Formula; Symmetry; System; Method; Remark; ΔE_sub [eV]
cubic perovskite caesium cadmium fluoride; -; magnesium on the cadmium site (Mg(Cd)), sublattice concentration 1/7; MACE-MPA-0 (machine-learned potential); -; -3.61
K2ScBiTe4; P2/m; lead on the bismuth site (Pb(Bi)), sublattice concentration 1/4; DFT (PBEsol); -; 0.48
SrTi2Nb2O6; Cmmm; S substituting for O (3-fold site), 1 in 18; N12; doubtful: it includes the strain energy of another functional's geometry; 3.25
Sr2Ta2O7 (strontium pyrotantalate); Cmcm; arsenic on the oxygen site (As(O)) (site 4 of 5), sublattice concentration 1/28; DFT (PBEsol); -; 6.59